Simulation summary

HfZr5Cu10 (space group I4/mmm) was studied in BLYP (remark: doubtful: it includes the strain energy of another functional's geometry), where its formation energy equals -0.1 eV per atom.
Within DFT (r2SCAN), Mg3La2Pd2 (space group C2/m) is found to have a formation energy of -0.6 eV per atom.
Within MACE-MPA-0 (machine-learned potential), CoAuIn (space group P3m1) is found to have a formation energy of 0.1 eV per atom.
TiTaNi2Al4 (space group Pmm2) was studied in DFT-PBEsol, where its formation energy equals -0.3 eV per atom.